| Compound | Space group | Functional | ΔHf [eV atom⁻¹] |
|---|---|---|---|
| scandium copper arsenide ScCu4As2 | P42/mnm | DFT-PBEsol | -0.4 |